Computed values

Within MACE-MPA-0 (machine-learned potential), Nb2AuC (space group #166) (remark: without LO-TO splitting) is found to have an ω_max(Γ) of 453 cm^-1.

Within HSE, Ta2Nb2W4BC3 (space group #8) is found to have an average volume per atom of 13 Å^3/atom.

Within r²SCAN, Ti3Co2Ir3 (space group #189) (remark: doubtful) is found to have a density of states within about 0.2 eV of the Fermi energy of 0.823 states/eV per atom.

Within PET-OMat-S (machine-learned potential), Y2Rh3Al (space group R-3m) is found to have a formation energy from the elements of -0.9 eV atom⁻¹.